{"compound": "Rb₂K₂V₂O₇", "space_group": "#12", "method": "r²SCAN", "density of states effective mass for electrons [m₀]": 5.4, "effective density of states in the conduction band at 300 K [per cm³]": 3.2e+20, "energy difference between the first and second conduction bands [eV]": 0.01, "hole effective mass [m₀]": 6.7, "valence-band density-of-states effective mass [m₀]": 5.1, "300 K effective density of valence-band states NV [per cm³]": 2.9e+20}
{"compound": "HfZr2Au4Sn4", "space_group": "I-42m", "system": "119Sn Mössbauer spectrum", "method": "r²SCAN", "site-averaged isomer shift δIS (CaSnO₃ or SnO₂ reference) [mm/s]": 1.69}
{"compound": "C₁₈H₁₂CrN₃O₂", "space_group": "#2", "method": "r2SCAN+rVV10", "conduction-band effective mass 19° off the ac-plane normal [m₀]": 4.7, "effective electron mass at 11° to the c direction [m₀]": 11, "me* (4° from a*) [m₀]": 34}
{"compound": "C₈H₁₀CuNS", "space_group": "#146", "method": "r2SCAN+rVV10", "Cu NQCC (absolute value) [MHz]": 52.1, "Cu NQR frequency ν_NQR (highest line) [MHz]": 26.7, "zz component of the S electric-field-gradient tensor in its principal axis system [×10²¹ V/m²]": 18.0, "quadrupole asymmetry parameter for sulfur": 0.30, "S NQCC (absolute value) [MHz]": 30.3, "S NQR frequency ν_NQR (highest line) [MHz]": 15.4}
{"compound": "Sr₃Au₄P₂", "space_group": "#12", "method": "r²SCAN", "V/N [Å³ per atom]": 23.9}
{"compound": "MgAl₄", "space_group": "#71", "method": "r²SCAN", "CIELAB lightness L*": 95, "CIELAB a* (+ red, − green)": 0.00, "color parameter b*": 0.00, "C*": 0.00}
{"compound": "PdPtZn", "space_group": "#6", "method": "r²SCAN", "Pd 4d partial density of states at the Fermi level per eV per Pd atom": 0.31, "Pt 5d partial density of states at the Fermi level per eV per Pt atom": 0.52, "Zn 3d partial density of states at the Fermi level per eV per Zn atom": 0.007}
{"compound": "Ca₃CuGa₃Si₂", "space_group": "#189", "method": "r²SCAN", "formation enthalpy [eV per atom]": -0.46}
{"compound": "Mn2WAl", "space_group": "P4/mmm", "method": "r²SCAN", "unscreened free-carrier plasma energy ħω_p [eV]": 2.82, "lowest plasmon energy [eV]": 21.16, "localized surface plasmon resonance quality factor −ε1/ε2 at 633 nm": 0.21, "solar absorptance of an opaque sample [%]": 39, "luminous transmittance T_lum for a 10 nm thin film [%]": 20, "hyperbolic spectral bandwidth Δ(ħω) [eV]": 0.00}
{"compound": "La₄YS₅", "space_group": "#87", "method": "r²SCAN", "average La Bader charge [e]": 1.55, "average Y Bader charge [e]": 1.81, "average S Bader charge [e]": -1.61}
{"compound": "CsBe₂VF₈", "space_group": "#148", "method": "r2SCAN+U", "mh (∥ ab) [m₀]": 24}
{"compound": "Ca3CeTh2P6", "space_group": "C2/m", "method": "r2SCAN+rVV10", "density of states effective mass for electrons [m₀]": 9.8, "effective density of states in the conduction band at 300 K [per cm³]": 7.7e+20, "energy difference between the first and second conduction bands [eV]": 0.00, "hole effective mass [m₀]": 0.95, "valence-band density-of-states effective mass [m₀]": 1.4, "300 K effective density of valence-band states NV [per cm³]": 4.3e+19}
{"compound": "Ce₆SbS₁₂", "space_group": "#148", "method": "r2SCAN+rVV10", "Ce 5d partial density of states at the Fermi level per eV per Ce atom": 0.025, "Ce 4f partial density of states at the Fermi level per eV per Ce atom": 3.28, "Sb 5s partial density of states at the Fermi level per eV per Sb atom": 0.11, "Sb 5p partial density of states at the Fermi level per eV per Sb atom": 0.014, "S 3p partial density of states at the Fermi level per eV per S atom": 0.049}
{"compound": "Nb(PF₆)F₄", "space_group": "#2", "method": "r2SCAN+rVV10", "closest P–F contact distance [Å]": 1.56, "closest Nb–F contact distance [Å]": 1.81}
{"compound": "K₂CeI₆", "space_group": "#148", "method": "r2SCAN+rVV10", "zz component of the I electric-field-gradient tensor in its principal axis system [×10²¹ V/m²]": 9.87, "quadrupole asymmetry parameter for iodine": 0.18, "I NQCC (absolute value) [MHz]": 164, "I NQR frequency ν_NQR (highest line) [MHz]": 48.9}
{"compound": "BaIrO4", "space_group": "P-1", "method": "HSE", "largest magnitude of the magnetisation integrated over one Ir-centred atomic sphere [μ_B]": 0.35, "largest magnitude of the magnetisation integrated over one O-centred atomic sphere [μ_B]": 0.18}